Calculated properties

Crystal & Symmetry & Functional & Calculated band gap [eV] \\
\hline
hexagonal TaRuCN & P6̄ & SCAN & 0.00 \\
orthorhombic ordered Ga₀.₄Al₀.₆Sb₀.₈As₀.₂ & Imm2 & HSE03 & 1.06 \\